Simulation summary

When Ba2IrAu (R3m, no. 160) (-1.2% equibiaxial strain in (0001)) is calculated with DFT (LDA), the volume is 34 Å³/atom. We ran DFT (PBEsol) on RbKOsO2F4 (Cm) and found that its volume is 16 Å³/atom. When AsAlNSb (P3m1, no. 156) is calculated with DFT (PBEsol), the formation energy is 0.4 eV/atom. When ZrPd2O6 (P-31m, no. 162) is calculated with RPA@r²SCAN, the formation energy is -1.4 eV/atom.